DFT results

ωB97M-V//ωB97X-D3(BJ) gives the gas-phase dissociation MoCp2F2⁻ (rearranged) → MoCpF2 + Cp⁻ (remark: not checked against measurements; a ground state's spin is unsure) an E_diss at 0 K of 1.85 eV.

ωB97M-V//ωB97X-D3(BJ) predicts that bond cleavage in gaseous MoO2I2⁻ yielding MoO2I⁻ and a neutral I atom (remark: not checked against measurements; unsure, as CCSD(T) disagrees) has an E_diss at 0 K of 2.94 eV.